{"compound": "Cs4O(301) surface", "space_group": "I4_1/amd", "method": "r²SCAN+rVV10", "electron work function [eV]": 1.63}
{"compound": "Ti3O4", "space_group": "I4/mmm", "system": "(100) surface", "method": "r2SCAN", "electron work function [eV]": 2.43}
{"compound": "MnIrBr6(001) surface", "space_group": "C2", "method": "r2SCAN", "electron work function [eV]": 6.31}
{"compound": "MgAg2Au3(151) surface", "space_group": "Cmmm", "method": "r2SCAN", "electron work function [eV]": 4.41}
{"compound": "Zr4AuIn3(103) surface", "space_group": "P4/mmm", "method": "r²SCAN+rVV10", "electron work function [eV]": 4.13}
{"compound": "MgV2O5(011) surface", "space_group": "Cmcm", "method": "r²SCAN+rVV10", "electron work function [eV]": 5.28}
{"compound": "Fe6RhGe(112) surface", "space_group": "P4/mmm", "method": "r2SCAN", "electron work function [eV]": 4.68}
{"compound": "Sc2Ni3Be", "space_group": "R-3m", "system": "(10-17) surface, no spin", "method": "r2SCAN", "electron work function [eV]": 3.38}
{"compound": "MnAl3(111) surface", "space_group": "Pm-3m", "method": "r2SCAN", "electron work function [eV]": 4.22}
{"compound": "CaGdPt4", "space_group": "F-43m", "system": "(100) surface", "method": "r2SCAN", "electron work function [eV]": 3.37}
{"compound": "IrIn(211) surface", "space_group": "Pm-3m", "method": "r2SCAN", "electron work function [eV]": 4.71}
{"compound": "Hf2Zn3", "space_group": "Cmcm", "system": "(100) surface", "method": "r2SCAN", "electron work function [eV]": 3.72}